Calculations on the point defect Be_{Mg} in CdMg3Te4 [P-43m] (atomically ordered alloy) with DD-RSH-CAM yield a d_NN(Be–Te) at q = +2 of 2.39 Å and a magnitude of the Be displacement from its lattice site for defect charge +2 of 0.39 Å.